Formula, Space group, Case, Functional, Mean atomic volume [Å³/atom]
LaScPt₂Zn, #119, (001)-plane biaxial strain: -1.5%, r²SCAN+SOC, 20
FePdPt₂, #123, +1.5% strain applied along the [110] axis, DFT (r2SCAN), 15